crystal  symmetry  case  functional  result
BaSc2HfO6  Pmc21  -  DFT (LDA)  calculated largest gap near EF 3.438 eV; calculated energy gap between occupied and unoccupied states 3.438 eV
PbZnSe2  P63mc  sheet, 3 layers  vdW-DF2  calculated electronic band gap 0.0 eV
(010)-oriented MnAg3F7 surface  Cm  3.5 Å thin film  DFT-HSE06  magnetic moment 0.3 μB per atom
Bi2Sb4S4Te5  Cm  two-dimensional (2D) nanosheet, 2-layer  r2SCAN+D3(BJ)  avg. NN distance rNN 2.825 angstrom; out-of-plane distance between the outermost atoms 17.41 angstrom; mean layer spacing 10.06 angstrom
ordered W0.6Mo0.4Ge0.4Si1.6  C2/m  -  PET-OMAD-S (machine-learned potential)  enthalpy of formation -0.4 eV per atom
ordered Ti3Te0.5Se0.5  Pm-3  -  RPA@r2SCAN  mixing enthalpy with respect to Pm-3n Ti3Te and Pm-3n Ti3Se 12.08 meV atom⁻¹
ordered Ba0.5Sr0.25Ca0.25O  P4/mmm  -  DFT-PBEsol  incompressibility 87 GPa
Rh6CuAl5  Cmmm  (010) surface, 12.6 Å film  DFT-PBEsol  work function Φ 4.9 eV
ZnPd3Y2Si4  P-4m2  Cu(Pd) (5-fold site), 1 in every 12 substituted  DFT-PBEsol  energy of substitution 0.9 eV
Al3Cu2NiIr2  Cmm2  -  DFT-PBEsol  density of electronic states g(E) within roughly 0.4 eV on either side of the Fermi level 0.529 states/eV per atom
Y2CI2  P-3m1  two-dimensional (2D) nanosheet, 1-layer  MS1  harmonic mean of the directional hole effective masses 0.372 m₀
(100)-oriented GaCoMn surface  I4mm  7.4 Å thin film  HSE12  work function Φ 3.6 eV